Computed values

When a (110)-oriented surface of molybdenum gallium oxide (MoGaO4) in I41md, No. 109 (d_slab = 9.2 Å) is calculated with PET-OMat-S (machine-learned potential), the surface energy is 0.9 J/m2.

When a (100)-oriented intermetallic Mn2Hg5 surface in P4/mbm, No. 127 (d_slab = 4.9 Å) is calculated with MACE-MPA-0 (machine-learned potential), the surface energy is 0.3 J/m2.

When the (10-11) surface of Au6Zn8Ga in R-3 (11.9 Å film) is calculated with hybrid DFT (HSE06) (remark: doubtful: it includes the strain energy of another functional's geometry), the surface energy is 0.9 J/m2.

We ran r2SCAN+rVV10 on a (11-20)-oriented surface of potassium hexafluoroiridate(V) in R-3m, No. 166 (d_slab = 15.2 Å) and found that its surface energy is 0.2 J/m2.

We ran DFT (PBEsol) on the (100) surface of In4GaP4Sb in Imm2 (4.2 Å film) and found that its surface energy is 0.5 J/m2.

We ran PET-OMAD-S (machine-learned potential) on the (100) surface of IrCu in C2/m (4.3 Å film) and found that its surface energy is 1.9 J/m2.

We ran DFT (r2SCAN) on a (010)-oriented intermetallic AgCuAl surface in P21/m, No. 11 (d_slab = 8.8 Å) and found that its surface energy is 1.1 J/m2.

We ran rev-vdW-DF2 on a (001)-oriented surface of gold copper germanide (Au4Cu4Ge) in I4/mmm, No. 139 (d_slab = 3.8 Å) (remark: doubtful: it includes the strain energy of another functional's geometry) and found that its surface energy is 1.3 J/m2.

We ran MACE-MPA-0 (machine-learned potential) on a (100)-oriented surface of strontium lead germanide (Sr2PbGe2) in Cmmm, No. 65 (d_slab = 4.0 Å) and found that its surface energy is 0.6 J/m2.

We ran DFT (PBEsol) on a (100)-oriented surface of magnesium zinc oxide (Mg2ZnO3) in Cmc21, No. 36 (d_slab = 9.8 Å) and found that its surface energy is 1.4 J/m2.

We ran DFT (r2SCAN) on the (100) surface of CuCN2 in Cmcm (4.5 Å film) and found that its surface energy is 0.6 J/m2.

We ran WC on a (0001)-oriented intermetallic ZrCu3 surface in P63/mmc, No. 194 (d_slab = 6.3 Å) (remark: doubtful: it includes the strain energy of another functional's geometry) and found that its surface energy is 2.1 J/m2.

When the (100) surface of GaAl4PSb4 in Imm2 (4.3 Å film) is calculated with DFT (PBEsol), the surface energy is 0.5 J/m2.

We ran HSEsol on a (111)-oriented surface of francium tantalum chloride (Fr2TaCl6) in Fm-3m, No. 225 (d_slab = 18.0 Å) (remark: doubtful: it includes the strain energy of another functional's geometry) and found that its surface energy is 0.1 J/m2.

We ran DFT (r2SCAN) on a (001)-oriented intermetallic Sr3MgIn surface in Cmcm, No. 63 (d_slab = 8.7 Å) and found that its surface energy is 0.5 J/m2.

We ran HSEsol on a (110)-oriented SnGe2Se2Te surface in Cmc21, No. 36 (d_slab = 17.1 Å) (remark: doubtful: it includes the strain energy of another functional's geometry) and found that its surface energy is 0.1 J/m2.

We ran HISS on the (010) surface of Nb2W2Mo in Fmm2 (6.8 Å film) (remark: doubtful: it includes the strain energy of another functional's geometry) and found that its surface energy is 3.4 J/m2.

We ran hybrid DFT (HSE06) on a (100)-oriented intermetallic Nb4Au surface in C2/m, No. 12 (d_slab = 20.2 Å) (remark: doubtful: it includes the strain energy of another functional's geometry) and found that its surface energy is 3.4 J/m2.

When a (100)-oriented surface of tantalum niobium phosphide (Ta3NbP4) in Imm2, No. 44 (d_slab = 8.2 Å) is calculated with DFT-LDA (remark: doubtful: it includes the strain energy of another functional's geometry), the surface energy is 2.9 J/m2.

When the (100) surface of AuSn5P4 in I4/mmm (7.8 Å film) is calculated with hybrid DFT (HSE06) (remark: doubtful: it includes the strain energy of another functional's geometry), the surface energy is 0.4 J/m2.

We ran DFT (PBEsol) on a (11-20)-oriented PbMgSSe surface in P-6m2, No. 187 (d_slab = 7.9 Å) and found that its surface energy is 0.3 J/m2.

When the (001) surface of Y2Ge3 in Immm (8.3 Å film) is calculated with BEEF-vdW (remark: doubtful: it includes the strain energy of another functional's geometry), the surface energy is 1.7 J/m2.

We ran hybrid DFT (HSE06) on a (001)-oriented intermetallic Sc5ZrRu6 surface in Immm, No. 71 (d_slab = 6.7 Å) (remark: doubtful: it includes the strain energy of another functional's geometry) and found that its surface energy is 2.2 J/m2.

When a (11-20)-oriented intermetallic SrCaAu2Zn2 surface in P-3m1, No. 164 (d_slab = 4.5 Å) is calculated with PET-MAD-S 1.6 (machine-learned potential), the surface energy is 0.8 J/m2.